Calculated properties

1. [Co(SO<sub>3</sub>)(H<sub>2</sub>O)<sub>5</sub>] in aqueous solution, octahedral, quartet, ligand bound by 1 O; ligand, in any protonation state: sulfite: B3LYP-D4/C-PCM with 12 explicit outer waters mean length of the bonds between Co and ligand O 2.178 Å, mean Co–O(H2O) bond length 2.142 Å, number of hydrogen bonds accepted from the solute by outer-shell water molecules 7, number of solute–outer water hydrogen bonds with the solute as acceptor 8